DFT results

* AuPt [R-3m]: DFT (PBE) density of states within about 0.4 eV of the Fermi level 0.628 states/eV per atom